Simulation summary

Within one-shot HSE06 on r2SCAN+rVV10 orbitals and geometries, an unsupported (011) nanosheet comprising 8 cationic layers of m-HfO$_{2}$ (P21/c) (NH$_{3}$ adsorbed on both faces, 1 per 37 Å² on each) (remark: not checked against measurements; sensitive to the arrangement of H) is found to have an ionisation potential shift relative to the clean slab (measured from the bulk valence band maximum, averaged over the two faces) of -0.20 eV.